According to r²SCAN, LiAs₃O₈ (C2/m) ((001) plane strained biaxially by +3%) (remark: doubtful) has a hole effective mass mh* harmonically averaged over directions of 2.592 m0.
According to mBEEF, C₄H₆N₆S₃ (C2/c) has a hole effective mass mh* harmonically averaged over directions of 2.266 m0.
According to PBEsol, CdZn₂Pb₃S₃Se₃ (Cm) has a hole effective mass mh* harmonically averaged over directions of 0.698 m0.
At the PBEsol level, BiScO3 (R3c) (remark: doubtful) shows a hole effective mass mh* harmonically averaged over directions of 1.809 m0.
According to LDA, SnCa₂Se₄ (Cmmm) (remark: doubtful: the gap is so narrow that the bands may be inverted) has a hole effective mass mh* harmonically averaged over directions of 0.294 m0.
According to rVV10, C₄H₁₂Br₆O₄Ta₂ (P-1) ((001) plane strained biaxially by -1.5%) (remark: doubtful) has a hole effective mass mh* harmonically averaged over directions of 3.737 m0.
At the HSE06+D3 level, C₆H₉BrN₂Se₂ (C2/c) (remark: doubtful) shows a hole effective mass mh* harmonically averaged over directions of 3.047 m0.
At the HSE06 level, ZrCaSeO₆ (P312) ((11-20) plane strained biaxially by +0.8%) (remark: doubtful) shows a hole effective mass mh* harmonically averaged over directions of 5.507 m0.